PBEsol on r2SCAN geometries predicts that borosilicate glass (4 B : 15 Si) with a single Ca interstitial (εF = Eg/2, referenced to the VBM) (remark: not checked against measurements; the glass is a bond-switching model) has an energetically favoured charge state of 2 e.

rev-vdW-DF2 predicts that Sn substituted for one Si atom 5.1 Å below the Si-terminated C49-TiSi2(021) surface (axes labelled so that a < c < b) (remark: the real surface would probably be partly covered by its own adatoms) has a height of the tin atom over the uppermost atoms of the pristine surface of -5.05 Å, a displacement Δr of Sn from its nominal lattice site of 0.05 Å, a nearest-neighbor Sn–Si distance of 2.65 Å, a nearest-neighbor Sn–Ti distance of 2.72 Å, a Bader charge on Sn of -0.21 e and a greatest distance moved by a host atom of 0.17 Å.

BEEF-vdW on rev-vdW-DF2 geometries predicts that an ordered monolayer of the thiol C11H25NS (R-SH → RS* + H*, R = 11-aminoundecyl, H* on a surface anion) on bare (10-10)-oriented GaN surface (packing density 2.43 molecules/nm², 2 per supercell) (remark: not checked against measurements) has a reaction energy per molecule relative to the uncoated surface and gas-phase molecules (negative = favorable) of -3.20 eV.

DD-PBE0 gives substitutional Cl on the O site in amorphous Ga-Zn-O (Ga:Zn = 5:1) (on a threefold O site with Ga neighbors at 1.86, 1.86 and 1.95 Å in the pristine host, Fermi energy at the conduction band edge, with respect to ½Cl2 and ½O2) (remark: a learned potential made the glass; not checked against measurements; one site in one model; includes a lasting rearrangement of the glass) a defect formation energy, q = +1 of 2.61 eV.